NaBa2Ni3O6 in No. 69 | AK13 | calculated widest gap in the density of states around E_F: 1.267 eV | calculated E_LUMO − E_HOMO: 0.000 eV